At the SCC-DFTB+LJ (tight binding) level, C22H32S4 (P-1) (remark: doubtful) shows an average electron effective mass of 3.09 m₀.

At the v2-sregTM level, LuInCl6 (C2/c) shows an average electron effective mass of 0.89 m₀.

According to r²SCAN, BeCd₅Te₆ (P3m1) (+2.4% equibiaxial strain in (11-20)) has an average electron effective mass of 0.11 m₀.

According to r²SCAN, Cs₂Cu₂HfSe₄ (C222) has an average electron effective mass of 0.54 m₀.

At the r²SCAN level, Pb2LaBiO6 (C2/m) shows an average electron effective mass of 0.50 m₀.

According to GLLB-SC, SiO₂ (silica) (P1) (uniaxially strained by +1% along [100]) has an average electron effective mass of 0.64 m₀. Experiment gives SiO2 (amorphous) an electron mass of 0.5 m_e (film, tunnelling effective mass, thermally grown thin oxide, Fowler-Nordheim tunnelling).

At the GGA-PBEsol level, Rb2PuCl6 (P-3m1) (remark: doubtful) shows an average electron effective mass of 2.99 m₀.

At the SCAN level, ScLiO₂ (P6₃/mmc) shows an average electron effective mass of 0.60 m₀.

At the HSE level, CsIBr (Cm) (remark: doubtful) shows an average electron effective mass of 0.53 m₀.

According to r²SCAN, PbMgSe₂ (Pmc2₁) (cell parameters taken from PbCdSe₂) has an average electron effective mass of 0.61 m₀.

According to r2SCAN+rVV10, C₄Br₄S₃ (P-1) has an average electron effective mass of 1.39 m₀.

At the DFT-LDA level, SrTa2O6 (P4/mmm) (+2% biaxial strain in the (001) plane) (remark: doubtful) shows an average electron effective mass of 0.40 m₀.

At the rev-vdW-DF2 level, In3Ga5Se5S3 (P3m1) (at 2 GPa) shows an average electron effective mass of 0.10 m₀.

At the r²SCAN level, CdHgZn₂S₃Se (Cm) shows an average electron effective mass of 0.13 m₀.

At the GGA-PBEsol level, ScTiTaO₆ (P-31c) shows an average electron effective mass of 1.68 m₀.

At the DFT-LDA level, AgH2OCl (Pmma) (+1% biaxial strain in the (001) plane) shows an average electron effective mass of 0.35 m₀.

According to HSE, LuTaSe₄ (P2/c) has an average electron effective mass of 1.13 m₀.

At the HSE06+D3(BJ) level, C₆H₂₂N₂O₆P₂ (P2₁/c) shows an average electron effective mass of 1.59 m₀.

According to TASK, AuAlGeSe₄ (I-4) (cell parameters taken from AuAlSiSe₄) has an average electron effective mass of 0.21 m₀.

According to r2SCAN+D3(BJ), C₆H₁₆Al₂Cl₄N₂ (P-1) (at a pressure of 1 GPa) has an average electron effective mass of 0.89 m₀.

At the r²SCAN level, ordered Ge₀.₄Si₀.₆ (Imma) shows an average electron effective mass of 0.22 m₀.

According to GLLB-SC, Pb₂Zn₂SSe₃ (P3m1) has an average electron effective mass of 0.46 m₀.

At the rev-vdW-DF2 level, AgGaP₂Se₆ (P-31c) (-0.5% equibiaxial strain in (0001)) shows an average electron effective mass of 0.17 m₀.

According to r²SCAN, CsRbAgSb (P2₁/m) (remark: doubtful) has an average electron effective mass of 0.44 m₀.